[r²SCAN on HSE06 geometries] wurtzite aluminum nitride (space group P63mc, hexagonal), K(Al), charge +1, spin 3/2, about C3v symmetry, nucleus: N with 3 Al at 1.89 to 1.91 Å and 1 K at 2.33 Å, with the most spin, mean of 3 alike (remark: a state with opposed spins is lower; the ground state is unsure; in a test radical the isotropic part was over 25% off the all-electron value): isotropic ¹⁴N hyperfine coupling a = 15.0 MHz, axial ¹⁴N hyperfine coupling b (A∥ = a + 2b) = 12.3 MHz